DFT results

1. diamond cubic Si (Fd-3m), Sc interstitial, charge 0, spin 3/2, about Td symmetry: DD-PBE0 on HSE06 geometries (remark: the ground state is unsure; sensitive to the k-mesh) net spin on all the Sc atoms 0.59 electrons, net spin on all the Si atoms 2.41 electrons